First-principles data

We ran HSE06, as a correction to r2SCAN+rVV10 on the (104) surface of La2CdO2Se2 in P42/nmc and found that its ionisation energy by HSE06 is 5.27 eV and its electron affinity by HSE06 at the most stable face is 2.17 eV.
We ran HSE06, as a correction to r2SCAN+rVV10 on the (01-11) surface of lanthanum oxyselenide in P-3m1 and found that its ionisation energy by HSE06 is 5.22 eV and its electron affinity by HSE06 is 1.83 eV.
When the (001) surface of Cu2Al2TeS3 in C2 is calculated with HSE06, as a correction to r2SCAN+rVV10, the ionisation energy by HSE06 is 6.07 eV and the electron affinity by HSE06 is 3.69 eV.
When the (110) surface of In2GeTe in I-42d is calculated with HSE06, as a correction to r2SCAN+rVV10, the ionisation energy by HSE06 is 4.88 eV and the electron affinity by HSE06 at the most stable face is 4.22 eV.
We ran HSE06, as a correction to r2SCAN+rVV10 on the (010) surface of MgZnS2 in Pna21 (against: water) and found that its ionisation energy by HSE06 is 7.01 eV and its electron affinity by HSE06 is 2.92 eV.
When the (001) surface of CuNbO3 in C2/m (atoms: as cut) is calculated with HSE06, as a correction to r2SCAN, the ionisation energy by HSE06 is 4.56 eV and the electron affinity by HSE06 is 2.35 eV.
We ran HSE06, as a correction to r2SCAN+rVV10 on the (210) surface of La2ZrO5 in Pnma and found that its ionisation energy by HSE06 is 6.79 eV and its electron affinity by HSE06 at the most stable face is 1.21 eV.
When the (100) surface of double perovskite strontium aluminum niobate is calculated with HSE06, as a correction to r2SCAN+rVV10 (remark: from the mean of two faces 2.1 eV apart; about 1.6 eV more on a face of like energy), the ionisation energy by HSE06 is 5.89 eV and the electron affinity by HSE06 is 1.36 eV.
When the (102) surface of Cu2MgSiTe4 in I-42m is calculated with HSE06, as a correction to r2SCAN+rVV10, the ionisation energy by HSE06 is 5.48 eV and the electron affinity by HSE06 is 3.92 eV.
We ran HSE06, as a correction to r2SCAN+rVV10 on the (010) surface of Ca3CdO4 in Cmmm (remark: from the mean of two faces 0.5 eV apart) and found that its ionisation energy by HSE06 is 5.16 eV and its electron affinity by HSE06 at the most stable face is 0.75 eV.
When the (110) surface of BeGeAs2 in I-42d is calculated with HSE06, as a correction to r2SCAN+rVV10, the ionisation energy by HSE06 is 5.35 eV and the electron affinity by HSE06 at the most stable face is 4.07 eV.
When the (010) surface of KNb4Sb5O18 in Cm is calculated with HSE06, as a correction to r2SCAN+rVV10, the ionisation energy by HSE06 is 7.84 eV and the electron affinity by HSE06 is 4.34 eV.
We ran HSE06, as a correction to r2SCAN+rVV10 on the (11-20) surface of ZnAlSbTe in R3m and found that its ionisation energy by HSE06 is 5.34 eV and its electron affinity by HSE06 is 3.29 eV.
When the (0001) surface of CsHg(NO3)Cl2 in P63/mmc is calculated with HSE06, with the vacuum from r2SCAN+rVV10, the ionisation energy by HSE06 is 7.10 eV and the electron affinity by HSE06 is 2.09 eV.
We ran HSE06, as a correction to r2SCAN+rVV10 on the (102) surface of Cu2BeSiTe4 in I-4 and found that its ionisation energy by HSE06 is 5.30 eV and its electron affinity by HSE06 is 3.95 eV.
When the (11-2) surface of HgCrTeO6 in C2/c is calculated with HSE06, as a correction to r2SCAN+rVV10 (remark: about 0.5 eV less on a face of like energy), the ionisation energy by HSE06 is 8.30 eV and the electron affinity by HSE06 at the most stable face is 5.68 eV.